{"compound": "CrB-type TaB", "method": "PBEsol", "theoretical density [g/cc]": 14.34, "signed distance to the hull of all other phases (positive above) [meV/atom]": -65, "D(E_F) [per eV per atom]": 0.22, "observed": "density 14.2 g/cm³ (orthorhombic, 298 K)"}
{"compound": "Ba6Mo5AsO24", "space_group": "P-1, No. 2", "method": "r2SCAN", "theoretical density [g/cc]": 4.88, "signed distance to the hull of all other phases (positive above) [meV/atom]": 25, "cohesive energy [eV per atom]": 5.72}
{"compound": "Li3Sc2Sn3", "space_group": "P63/mcm", "method": "r2SCAN", "theoretical density [g/cc]": 4.16, "cohesive energy [eV per atom]": 3.32, "D(E_F) [per eV per atom]": 0.562}
{"compound": "Ti2V2C3 (titanium vanadium carbide)", "space_group": "C2/m, No. 12", "method": "r2SCAN", "theoretical density [g/cc]": 5.14, "signed distance to the hull of all other phases (positive above) [meV/atom]": -6, "cohesive energy [eV per atom]": 6.75, "D(E_F) [per eV per atom]": 0.38}
{"compound": "full-Heusler Fe2TiGe", "space_group": "Fm-3m, No. 225", "method": "r2SCAN", "theoretical density [g/cc]": 8.18, "signed distance to the hull of all other phases (positive above) [meV/atom]": 95, "cohesive energy [eV per atom]": 4.76}
{"compound": "ordered In0.5Al0.5Cl2", "space_group": "C2/c, No. 15", "method": "r2SCAN", "theoretical density [g/cc]": 2.68, "cohesive energy [eV per atom]": 3.43}
{"compound": "Ba2Cu3O6", "space_group": "P4212", "method": "r2SCAN", "theoretical density [g/cc]": 5.51, "signed distance to the hull of all other phases (positive above) [meV/atom]": 38, "cohesive energy [eV per atom]": 4.55}
{"compound": "Bi3NbO5Cl4", "space_group": "P21/m", "method": "r2SCAN+rVV10", "theoretical density [g/cc]": 6.41, "signed distance to the hull of all other phases (positive above) [meV/atom]": 76, "cohesive energy [eV per atom]": 4.38}